We ran r²SCAN on a neutral Ir vacancy (site 2 of 2) in VMoIr6 (P-6m2) (24-atom cell) and found that its DOS near E_F (about ±0.4 eV) is 0.550 states/eV per atom.

We ran GGA-PBEsol on substitutional K on the Sr site (KSr) (15-fold site) in Al2Cu4Sr3 (C2/m) (site fraction 1/9) and found that its DOS near E_F (about ±0.4 eV) is 0.518 states/eV per atom.